Within r2SCAN+rVV10, monoclinic RbFeSe2 (space group C2/c) (-0.8% biaxial strain parallel to (010)) is found to have a calculated Eg of 1.17 eV.
orthorhombic RhNbO4 (space group Cmmm) was studied in HSE, where its volume equals 11.0 A^3/atom.
Within PET-OMat-S (machine-learned potential), orthorhombic Y2PtGe (space group Amm2) (remark: without LO-TO splitting) is found to have a highest Γ-point phonon frequency of 191 cm-1.
BaZnSi2N4 (space group I-4) was studied in r²SCAN, where its formation energy equals -0.88 eV atom⁻¹.
tetragonal BaSn2S3 (space group I4/mmm) was studied in PET-OMAD-S (machine-learned potential), where its wavenumber of the lowest-lying optical phonon at the Brillouin zone centre (negative if imaginary) equals -96.18 cm-1.
Within HSE, YZnGa2 (space group P4/mmm) is found to have a bulk modulus K of 73 GPa.
Within PBEsol+DMFT, ScRuCo2C (space group P4/mmm) (+2% biaxial strain in the (001) plane, other dimensions held) is found to have a largest local d moment surviving at long times in the paramagnet of 0.384 Bohr magnetons, a max. instantaneous d moment of 1.492 Bohr magnetons and a ratio of the quasiparticle effective mass to the band mass of 1.787.
CaLa2Ni2 (space group P2/m) was studied in MACE-MPA-0 (machine-learned potential), where its volume equals 26.6 A^3/atom.
Within HSE, CsLi5Bi2 (space group P3m1) is found to have a lattice parameter a of 4.841 Å, a cell length c of 11.25 Å, a ρ_calc of 4.258 g/cc and a mean nearest-neighbour distance of 2.877 Å.
Within PET-OMat-S (machine-learned potential), tetragonal Ir2CdAl (space group P4/mmm) is found to have a formation energy of -0.39 eV atom⁻¹.
Within GGA-PBEsol, monoclinic Ti2HfMoC4 (space group P2/m) is found to have a formation energy of -0.72 eV atom⁻¹.
orthorhombic W3Rh5 (space group Amm2) was studied in MACE-MPA-0 (machine-learned potential), where its bulk modulus K equals 317 GPa.
cubic TiTaW2 (space group F-43m) was studied in r²SCAN, where its lattice parameter a equals 6.396 Å, its ρ_calc equals 15.14 g/cc and its mean nearest-neighbour distance equals 2.770 Å.
Within r²SCAN, Li2InGaSeTe3 (space group P1) (at 6 GPa) (remark: without LO-TO splitting) is found to have a highest Γ-point phonon frequency of 362 cm-1.
Na4SiCN4 (space group C2/m) was studied in GGA-PBEsol, where its bulk modulus K equals 41 GPa.
tetragonal CaAuAgGe2 (space group I-4m2) (at the lattice parameters of CaAuCuGe2) was studied in HSE, where its density of electronic states g(E) within roughly 0.2 eV on either side of the Fermi level equals 0.242 states/eV per atom.
Within AM05, orthorhombic Ba6PtAg (space group Amm2) (remark: doubtful: it includes the strain energy of another functional's geometry) is found to have a formation energy of -0.24 eV atom⁻¹.
Within MACE-MPA-0 (machine-learned potential), rhombohedral Ge3Pb11 (space group R3m) is found to have a formation energy of 0.29 eV atom⁻¹.
TiAl3 (space group Pmmm) was studied in MS2 (remark: doubtful), where its average band velocity magnitude at EF equals 4.092 10⁵ m/s.
Within HSE06+BSE, tetragonal KAlO2 (space group P4_12_12) is found to have a real part of the complex refractive index at 589 nm with excitonic effects of 1.709. In the lab, KAlO2 (cubic, Fd-3m) shows a refractive index of 1.603 (single crystal, at 589 nm).
Within GGA-PBEsol, tetragonal Pd8Ga (space group I4/mmm) is found to have a formation energy of -0.23 eV atom⁻¹.
tetragonal CaZn2GaAl (space group I-4m2) was studied in PET-OMAD-S (machine-learned potential) (remark: without LO-TO splitting), where its highest Γ-point phonon frequency equals 246 cm-1.
Within AM05+SOC, monoclinic RbKSe5 (space group Cm) (remark: doubtful: it includes the strain energy of another functional's geometry) is found to have a formation energy of -0.58 eV atom⁻¹.
Within r²SCAN, InGa2B2Sb5 (space group R3m) (at 1.5 GPa) (remark: without LO-TO splitting) is found to have a highest Γ-point phonon frequency of 561 cm-1.